We ran HSE06-D3(BJ)//r²SCAN+rVV10 on the reaction Ge2H6(g) + Cl* → GeH3* + GeH3Cl(g) (exchange with a surface group; the two bonds swap partners) at a surface Si atom that is rebonded to a step on chlorine-covered silicon (001)-2×1 surface containing rebonded SB steps (4.73 nm² supercell) (remark: not checked against measurements) and found that its energy of adsorption before reaction, with negative values for bound states is -0.42 eV and its reaction energy ΔE, separated reactants → separated products, at the most favorable site found is 0.01 eV.